- ZnMg3F8 in Immm, no. 71: WC (remark: doubtful: it includes the strain energy of another functional's geometry) formation energy -3.21 eV/atom
- K2LiOs2O6 in R-3: SevenNet-l3i5 (machine-learned potential) formation energy -1.26 eV/atom
- Sn2ZrPb3O9 in Cm, no. 8: DFT-PBE (remark: doubtful: it includes the strain energy of another functional's geometry) formation energy -1.79 eV/atom
- BaSnS3 in P63/mmc: DFT-PBE formation energy -1.04 eV/atom
- CaHgCl3 in R3c: PET-MAD-S 1.6 (machine-learned potential) formation energy -1.72 eV/atom
- InGa4P5 in R3m: PET-OMat-S (machine-learned potential) formation energy -0.36 eV/atom
- Mg2Sn3O8 in C2/m: DFT-PBEsol formation energy -2.03 eV/atom
- Al4PbCaTe8 in P422, no. 89: DFT-PBE formation energy -0.61 eV/atom
- AgSbSSe in R3m: DFT (LDA) formation energy -0.04 eV/atom
- Ag5AuCl6 in R3, no. 146: PET-OMat-S (machine-learned potential) formation energy -0.50 eV/atom
- HgMgS2 in P4/mmm, no. 123: PET-MAD-S 1.6 (machine-learned potential) formation energy -0.85 eV/atom
- GaScO3 in R32, no. 155: DFT-PBE (remark: doubtful: it includes the strain energy of another functional's geometry) formation energy -2.59 eV/atom